Simulation summary

| crystal | system | functional | remark | result |
|---|---|---|---|---|
| amorphous In-Ga-O with In:Ga = 1:5 | Ga atom (bonded to 6 O at 1.92 to 2.27 Å), defect-free, quenched sample 7 | r2SCAN with semicore states | such values missed their lab check; a learned potential made the glass | gallium-71 quadrupolar coupling C_Q 18.7 MHz |
| amorphous Ga-Zn-O with Ga:Zn = 5:1 | Ga atom (with a share of the trapped electrons; neighbours O at 1.84, 1.89 and 1.93 Å; nearest metal Ga at 2.39 Å; 2.46 Å from the defect) at an O vacancy holding one H (charge -1; as H on metal; the missing O was bonded to 3 Ga; nearest metals Ga at 1.9 Å, Ga at 2.0 Å, Ga at 2.5 Å, Ga at 2.9 Å and Zn at 3.0 Å) | LAK on r2SCAN geometries | such values missed their lab check; a learned potential made the glass; metals trap two of the electrons; includes a lasting rearrangement of the glass | gallium-71 quadrupolar coupling C_Q 19.6 MHz; η (EFG) 0.55 |